Calculated properties

Q: What does r2SCAN shifted to the HSE06 gap give for RbLiZrS₃ [P2₁/m, #11]?
A: The onset of direct absorption at 10 per μm is 3.34 eV.

Task: estimate the r2SCAN+rVV10 shifted to the HSE06 gap result for C₁₀H₄Cl₂N₂S [P-1, #2].
Answer: onset of direct absorption at 10 per μm 2.51 eV

Task: estimate the r2SCAN+U shifted to the HSE06 gap result for InUBr5 [C2/c].
Answer: onset of direct absorption at 10 per μm 3.90 eV

Task: estimate the r2SCAN shifted to the HSE06 gap result for ZnIrF6 [R-3].
Answer: onset of direct absorption at 10 per μm 4.99 eV

Task: estimate the r2SCAN+U shifted to the HSE06 gap result for YTiO₃ [Cc, #9].
Answer: onset of direct absorption at 10 per μm 2.45 eV

Q: What does r2SCAN+rVV10 shifted to the HSE06 gap give for C12H18Cl2N2O2 [P-1]?
A: The onset of direct absorption at 10 per μm is 5.29 eV.